compound  symmetry  system  functional  remark  result
SrYIr4  F-43m  -  DFT-PBEsol  -  B0 192 GPa
Mg2Zn3CdSe4Te2  P1  -  r²SCAN+D3(BJ)  -  computed band-gap energy 1.92 eV
Ta2Ru  P-3m1  -  WC  -  electronic density of states near the Fermi level (within about 0.2 eV) 0.418 states/eV per atom
ordered Mg0.75Hg0.25Te  P-43m  -  DFT (r2SCAN)  -  Hill shear modulus 13.66 GPa; E_VRH 36.63 GPa; highest Γ-point phonon frequency of the simulation cell 267.3 1/cm; enthalpy of mixing ΔH_mix from the F-43m end members HgTe and MgTe 8.329 meV/atom; Voigt-Reuss-Hill Poisson ratio ν_VRH 0.341; vL (polycrystal) 3.443 km/s
InGaSc2N4  R3m  on the lattice of InGaAl2N4  hybrid DFT (HSE06)  -  computed band-gap energy 2.96 eV
Fe2CoIr6  P-31m  (0001)-plane biaxial strain: +4.5%  hybrid DFT (HSE06)  doubtful: the cell isn't fully relaxed  magnetic moment per atom 0.98 Bohr magnetons per atom
CaAl2SnO6  R3  -  hybrid DFT (HSE06)  -  computed minimum direct band gap 4.459 eV
NaLuBi2O6  R3  -  DFT-PBEsol  -  elastic constant C13 67.26 GPa; elastic constant C33 122.5 GPa; elastic constant C44 46.19 GPa; Voigt-Reuss-Hill Poisson ratio ν_VRH 0.308; vL (polycrystal) 4.474 km/s; transverse elastic wave velocity in the polycrystal 2.355 km/s